Q: What does PBEsol+D3(BJ) give for Na2HCl in R-3m ((10-10) plane strained biaxially by +1%, remaining dimensions unchanged)?
A: The lowest zone-center optical phonon frequency (negative if imaginary) is 146.1 1/cm.